scandium tantalate (Cmc2_1) | MACE-MPA-0 (machine-learned potential) (remark: without LO-TO splitting) | highest phonon wavenumber at q = 0 (without LO–TO splitting) 956 1/cm
Co4SnP (P-6m2), at 8 GPa | DFT (PBE) | DOS within ~0.2 eV of EF 0.968 states/eV per atom | spin polarization P close to the Fermi level 2.97 % | max. atomic spin moment ms 0.149 μB
PbP, two-dimensional (2D) nanosheet | hybrid DFT (HSE06) | calculated direct band gap 1.127 eV
RuRhAl2 (P4/mmm) | DFT (PBE) | mean atomic volume 14 A^3/atom
Nb2W5 (C2/m), -1.5% biaxial strain in the (010) plane, other dimensions held | DFT (PBEsol) | DOS within ~0.2 eV of EF 0.417 states/eV per atom | E_strained − E_unstrained 16.01 meV/atom | average in-plane stress (tensile positive) -10.50 GPa
Rh6PbGe (P-6m2), -1.2% biaxial strain in the (0001) plane | SevenNet-0 (machine-learned potential) | E_strained − E_unstrained 3.179 meV/atom | average in-plane stress (tensile positive) -2.825 GPa
AuAlOSe (R3m) | optB88-vdW+U | DOS within ~0.2 eV of EF 0.283 states/eV per atom | ⟨vF⟩ 8.408 10⁵ m/s
hollandite KIr4O8 (I4/m), +2% uniaxial strain along [001] | DFT (PBE) (remark: doubtful: the average over energy may be far from the value at the Fermi level itself, and can even change the other way) | DOS within ~0.4 eV of EF 0.544 states/eV per atom
ordered AlSb0.75As0.25 (Amm2), -0.8% biaxial strain in the (001) plane | DFT (PBE) | longest Al bond length in the first coordination shell 2.702 angstrom | strain component in the direction normal to (001) 0.746 %
VTiGe2 (Immm) | DFT (r2SCAN) | DOS within ~0.4 eV of EF 0.591 states/eV per atom
corundum-type Mg4Ta2O9, +3% biaxial strain in the (11-20) plane | HSE06@PBE | calculated Eg 6.2 eV
MoVS2Se2 (P-6m2) | revPBE | DOS within ~0.2 eV of EF 0.124 states/eV per atom | spin polarization P close to the Fermi level -18.65 % | max. atomic spin moment ms 1.071 μB